{"formula": "amorphous InGaZnO₄ quenched at 3 K/ps", "case": "Ga atom (bonded to 4 O; 2.79 Å from the defect) at interstitial H (charge -1; as a hydroxyl; nearest metals Ga at 2.4 Å, Ga at 2.5 Å, Zn at 2.5 Å, Ga at 2.8 Å and In at 2.8 Å)", "xc": "HSE06 on r²SCAN geometries", "remark": "such values missed their lab check; a learned potential made the glass; the structure isn't a minimum in HSE06; metals trap two of the electrons, and in HSE06 such forms are almost never as stable as charge +1; includes a lasting rearrangement of the glass", "C_Q(⁷¹Ga) [MHz]": -19.6}
{"formula": "In-Ga-O in the amorphous phase (In:Ga at. ratio 1:1)", "case": "Ga atom (with a share of the trapped electrons; neighbours O at 1.89, 1.93 and 1.96 Å; nearest metal In at 2.77 Å; 1.69 Å from the defect) at an O vacancy holding one H (charge -1; as H on metal; the missing O was bonded to 3 In and 1 Ga; nearest metals Ga at 1.7 Å, In at 1.8 Å, In at 2.5 Å, Ga at 3.6 Å and Ga at 3.7 Å)", "xc": "r2SCAN meta-GGA", "remark": "such values missed their lab check; a learned potential made the glass; metals trap two of the electrons, and in HSE06 such forms are almost never as stable as charge +1", "C_Q(⁷¹Ga) [MHz]": -26.5, "quadrupolar asymmetry": 0.12}
{"formula": "amorphous In-Ga-Zn oxide (In:Ga:Zn = 1:2:1)", "case": "Ga atom (bonded to 4 O; 3.90 Å from the defect) at an O vacancy (charge +2; the missing O was bonded to 2 Ga and 1 Zn; nearest metals Zn at 2.2 Å, Ga at 2.3 Å, Ga at 2.3 Å, Ga at 3.0 Å and Ga at 3.2 Å)", "xc": "HSE06 on r²SCAN geometries", "remark": "such values missed their lab check; a learned potential made the glass", "C_Q(⁷¹Ga) [MHz]": 20.7}
{"formula": "amorphous In-Ga oxide (In:Ga = 1:2)", "case": "Ga atom (bonded to 4 O at 1.82 to 1.92 Å) (the lower in coupling of 2 such), defect-free, quenched sample 2", "xc": "r2SCAN meta-GGA", "remark": "such values missed their lab check; a learned potential made the glass", "C_Q(⁷¹Ga) [MHz]": -12.5, "quadrupolar asymmetry": 0.89}
{"formula": "a-Ga₂O₃", "case": "Ga atom (bonded to 5 O at 1.85 to 2.11 Å), defect-free, quenched sample 1", "xc": "LAK on r²SCAN geometries", "remark": "such values missed their lab check; a learned potential made the glass", "C_Q(⁷¹Ga) [MHz]": -21.3}
{"formula": "amorphous oxide with a metal composition of In:Ga:Zn = 1:4:1", "case": "Ga atom (bonded to 5 O; 3.32 Å from the defect) at interstitial H (charge -1; as a hydroxyl; nearest metals Ga at 2.4 Å, Ga at 2.4 Å, Ga at 2.4 Å, Ga at 2.5 Å and Ga at 2.8 Å)", "xc": "HSE06 on r²SCAN geometries", "remark": "such values missed their lab check; a learned potential made the glass; it may ionize in a larger cell; metals trap two of the electrons, and in HSE06 such forms are almost never as stable as charge +1", "C_Q(⁷¹Ga) [MHz]": 16.6}
{"formula": "amorphous oxide with a metal composition of In:Ga:Zn = 2:1:1", "case": "Ga atom (bonded to 4 O at 1.79 to 1.88 Å), defect-free, quenched sample 7", "xc": "r²SCAN with semicore states", "remark": "such values missed their lab check; a learned potential made the glass", "C_Q(⁷¹Ga) [MHz]": -14.5}
{"formula": "Ga-Zn-O in the amorphous phase (Ga:Zn at. ratio 1:1)", "case": "Ga atom (bonded to 4 O; 2.98 Å from the defect) at interstitial H (charge -1; as H on metal; nearest metals Ga at 1.6 Å, Zn at 2.4 Å, Ga at 3.0 Å, Ga at 3.2 Å and Zn at 3.3 Å)", "xc": "HSE06 on r²SCAN geometries", "remark": "such values missed their lab check; a learned potential made the glass; usually not the lowest form at this charge", "C_Q(⁷¹Ga) [MHz]": 21.5}
{"formula": "amorphous In-Ga oxide (In:Ga = 3:1)", "case": "Ga atom (bonded to 4 O; 2.95 Å from the defect) at an O vacancy holding one H (charge +1; as H on metal; the missing O was bonded to 2 In and 1 Ga; nearest metals Ga at 1.8 Å, In at 2.6 Å, In at 2.6 Å, Ga at 2.9 Å and In at 3.6 Å)", "xc": "r2SCAN meta-GGA", "remark": "such values missed their lab check; a learned potential made the glass; the sign means little, as η is near 1", "C_Q(⁷¹Ga) [MHz]": -9.4, "quadrupolar asymmetry": 0.98}
{"formula": "amorphous oxide with a metal composition of In:Ga:Zn = 1:3:2", "case": "Ga atom (bonded to 4 O at 1.83 to 1.84 Å), defect-free, quenched sample 2", "xc": "LAK on r²SCAN geometries", "remark": "such values missed their lab check; a learned potential made the glass", "C_Q(⁷¹Ga) [MHz]": 12.6}
{"formula": "amorphous oxide with a metal composition of In:Ga:Zn = 5:1:3", "case": "Ga atom (neighbours O at 1.80, 1.81, 1.82 and 1.96 Å; nearest metal Ga at 3.02 Å; 2.63 Å from the defect) at interstitial H (charge +1; as a hydroxyl; nearest metals Zn at 2.4 Å, In at 2.6 Å, Ga at 2.6 Å, In at 2.8 Å and In at 3.1 Å)", "xc": "HSE06 on r²SCAN geometries", "remark": "such values missed their lab check; a learned potential made the glass", "C_Q(⁷¹Ga) [MHz]": 27.1, "quadrupolar asymmetry": 0.24}
{"formula": "amorphous In-Ga oxide (In:Ga = 1:5)", "case": "Ga atom (bonded to 4 O; to 5 O without the defect; 3.82 Å from the defect) at interstitial H (charge +1; as a hydroxyl; nearest metals Ga at 2.3 Å, Ga at 2.4 Å, Ga at 2.5 Å, Ga at 2.8 Å and Ga at 3.4 Å)", "xc": "HSE06 on r²SCAN geometries", "remark": "such values missed their lab check; a learned potential made the glass; includes a lasting rearrangement of the glass; the sign means little, as η is near 1", "C_Q(⁷¹Ga) [MHz]": 24.2}
{"formula": "amorphous In-Ga-Zn oxide (In:Ga:Zn = 3:2:1)", "case": "Ga atom (bonded to 4 O; 2.70 Å from the defect) at interstitial H (charge +1; as a hydroxyl; nearest metals Ga at 2.4 Å, Ga at 2.7 Å, In at 2.8 Å, Ga at 3.1 Å and Ga at 3.4 Å)", "xc": "LAK on r²SCAN geometries", "remark": "such values missed their lab check; a learned potential made the glass", "C_Q(⁷¹Ga) [MHz]": -14.9}
{"formula": "amorphous oxide with a metal composition of In:Ga:Zn = 3:1:1", "case": "Ga atom (bonded to 4 O at 1.84 to 1.89 Å), defect-free, quenched sample 3", "xc": "LAK on r²SCAN geometries", "remark": "such values missed their lab check; a learned potential made the glass", "C_Q(⁷¹Ga) [MHz]": 14.1}
{"formula": "Ga-Zn-O in the amorphous phase (Ga:Zn at. ratio 5:1)", "case": "Ga atom (bonded to 4 O at 1.78 to 1.93 Å), defect-free, quenched sample 1", "xc": "r2SCAN meta-GGA", "remark": "such values missed their lab check; a learned potential made the glass", "C_Q(⁷¹Ga) [MHz]": 25.9, "quadrupolar asymmetry": 0.73}
{"formula": "amorphous oxide with a metal composition of In:Ga:Zn = 1:1:4", "case": "Ga atom (bonded to 4 O; 3.27 Å from the defect) at interstitial H (charge -1; as H on metal; nearest metals Zn at 1.7 Å, In at 2.0 Å, Zn at 2.4 Å, Zn at 3.1 Å and Ga at 3.3 Å)", "xc": "r2SCAN meta-GGA", "remark": "such values missed their lab check; a learned potential made the glass; usually not the lowest form at this charge; the sign means little, as η is near 1", "C_Q(⁷¹Ga) [MHz]": -15.9, "quadrupolar asymmetry": 0.91}
{"formula": "amorphous oxide with a metal composition of In:Ga:Zn = 4:1:1", "case": "Ga atom (with a share of the trapped electrons; neighbours O at 1.85, 1.87 and 1.90 Å; nearest metal In at 2.79 Å; 1.66 Å from the defect) at an O vacancy holding one H (charge -1; as H on metal; the missing O was bonded to 4 In; nearest metals Ga at 1.7 Å, In at 1.7 Å, In at 1.8 Å, In at 3.2 Å and Zn at 3.6 Å)", "xc": "r2SCAN meta-GGA", "remark": "such values missed their lab check; a learned potential made the glass; it may ionize in a larger cell; metals trap two of the electrons, and in HSE06 such forms are almost never as stable as charge +1; the sign means little, as η is near 1", "C_Q(⁷¹Ga) [MHz]": 9.7, "quadrupolar asymmetry": 0.83}
{"formula": "amorphous oxide with a metal composition of In:Ga:Zn = 2:3:1", "case": "Ga atom (bonded to 5 O; to 4 O without the defect; 3.88 Å from the defect) at an O vacancy holding one H (charge -1; as H on metal; the missing O was bonded to 1 In, 2 Ga and 1 Zn; nearest metals Zn at 1.5 Å, Ga at 1.8 Å, Ga at 2.1 Å, Zn at 2.6 Å and In at 3.6 Å)", "xc": "LAK on r²SCAN geometries", "remark": "such values missed their lab check; a learned potential made the glass; metals trap two of the electrons, and in HSE06 such forms are almost never as stable as charge +1", "C_Q(⁷¹Ga) [MHz]": -12.1}